First-principles data

Ti3TaFe [C2/m] by r2SCAN meta-GGA → unsigned on-site spin magnetic moment (Fe, w/ SOC) 1.23 μB
MgMnTeO6 [No. 163] by r²SCAN+U → unsigned on-site spin magnetic moment (Mn, w/ SOC) 2.59 μB
Fe-Pt compound Fe2Pt [No. 12] by r2SCAN meta-GGA → unsigned on-site spin magnetic moment (Pt, w/ SOC) 0.45 μB, total spin magnetization with SOC 6.31 μB per formula unit
lithium manganese iridium hydride LiMnIrH6 [No. 216] by r2SCAN meta-GGA → unsigned on-site spin magnetic moment (Mn, w/ SOC) 4.25 μB